crystal, method, result
BaBr2 (001)/Ge2Sb2Te5 (0001), r2SCAN+rVV10, work of separation W_sep 0.24 J m⁻²; minimum interfacial distance 3.46 angstrom; dipole-induced potential shift at the interface 0.17 eV
IrO2 (110)/Gd2BiO2 (103), r2SCAN+rVV10, work of separation W_sep 2.46 J m⁻²; minimum interfacial distance 2.04 angstrom; work function of IrO2 minus that of Gd2BiO2 2.34 eV
SrPd2 (111)/Ni3Si (111), r2SCAN+rVV10, work of separation W_sep 2.37 J m⁻²; minimum interfacial distance 2.41 angstrom; work function of SrPd2 minus that of Ni3Si -2.32 eV
CaMoO4 (112)/hexagonal CdS (11-20), r2SCAN+rVV10, work of separation W_sep 0.66 J m⁻²; minimum interfacial distance 2.44 angstrom; dipole-induced potential shift at the interface -0.25 eV